Computed values

Y3As2Te (P-3m1), temperature: 1200
functional: PET-MAD, by classical dynamics at 300 K
αL(300 K) from MD with a universal MLIP: 11.3 ppm/K